Calculations on a neutral vacancy on the gallium sublattice in monoclinic GaIr₂YCa in No. 5 (35-atom cell, from the pure elements) with DFT (PBEsol) yield a formation energy E_f of 2.94 eV.
With DFT (PBEsol), we obtain for the (100) surface of CaCu2O3 in Pmmn (8.1 Å film) a γ_surf of 0.58 J m⁻².
With HSE06 hybrid DFT, we obtain for a neutral vacancy on the platinum sublattice (site 1 of 3) in orthorhombic NiPt₅Ge₄ in No. 38 (30-atom cell) a density of states within about 0.4 eV of the Fermi energy of 0.302 states/eV per atom.
With HSE06 hybrid DFT, we obtain for tungsten substituting for niobium in monoclinic Nb₂Ta₆CN₃ in No. 10 (1 in 4) a density of states within about 0.4 eV of the Fermi energy of 0.319 states/eV per atom.
With PET-OMAD-S (machine-learned potential), we obtain for the (1 0 0) surface of tetragonal BiSrLi in No. 129 (7.2 Å film) a γ_surf of 0.72 J m⁻².
With vdW-DF2, we obtain for the (1 1 0) surface of tetragonal Pd₈Rh in No. 139 (11.6 Å film) a density of states within about 0.2 eV of the Fermi energy of 2.199 states/eV per atom.
With HSE06 hybrid DFT, we obtain for the (11-20) surface of trigonal Zn₂MgSrSi₂ in No. 164 (4.2 Å film) an electron affinity χ of 3.51 eV.
With HISS, we obtain for a neutral carbon interstitial defect in orthorhombic Al₄CoTi in No. 38 (36-atom cell) a density of states within about 0.4 eV of the Fermi energy of 0.326 states/eV per atom.
Calculations on trigonal Ga₂Cu₂ScMg in No. 164 with DFT (PBEsol) yield a calculated energy gap of 0.00 eV.
Calculations on tetragonal TiMg₂O₄ with r²SCAN+D3(BJ) yield an enthalpy of formation of -3.20 eV/atom. When TiMg2O4 (Fd-3m) is measured, the formation enthalpy is -2164 kJ/mol (298 K).
Calculations on the (101) surface of Y2ScCu3 in P4/mmm (12.7 Å film) with HSE06 hybrid DFT (remark: doubtful: it includes the strain energy of another functional's geometry) yield a γ_surf of 1.44 J m⁻².
Calculations on cubic Co₆Ta₂B in No. 225 with SOGGA yield a density of states within about 0.2 eV of the Fermi energy of 0.653 states/eV per atom, a DOS spin polarization near EF of -31.08 % and a largest single-site spin moment (m_max) of 0.163 Bohr magnetons.
Calculations on the (1 0 1) surface of tetragonal MnRaSbF in No. 129 (8.2 Å film) with HSE06 hybrid DFT (remark: not the ground state) yield a net magnetic moment μ of 1.23 μ_B/atom.
Calculations on the (010) surface of In2Ga3P4As in Cm (4.0 Å film) with DFT-LDA (remark: doubtful: it includes the strain energy of another functional's geometry) yield a γ_surf of 0.67 J m⁻².
With HSE06 hybrid DFT, we obtain for wolframite-type MoMgO₄ an a-axis length of 4.691 Å, a lattice parameter b of 5.699 Å, a lattice constant c of 4.871 Å, a density of 4.699 g/cm^3, a mean nearest-neighbor separation of 1.843 Å and an interaxial angle β in the conventional cell of 89.84 degrees.
Calculations on a nanosheet of monoclinic MoWSTe₃ in No. 11 (2 layers) with HSEsol yield an absorptance of the freestanding film at 589 nm of 15.79 % and an absorptance of the freestanding film at 193 nm of 23.80 %.